{"compound": "beryllium carbide", "space_group": "#225", "system": "+1.6% biaxial strain in the (001) plane", "method": "PBEsol on HSE06 bands+SOC", "remark": "doubtful", "μe at room temperature (⊥ strained plane) [cm2/V·s]": 960.9}
{"compound": "AlB2N3", "space_group": "#119", "system": "+1.6% biaxial strain in the (001) plane", "method": "PBEsol on HSE06 bands+SOC", "remark": "doubtful", "μe at room temperature (⊥ strained plane) [cm2/V·s]": 436.6}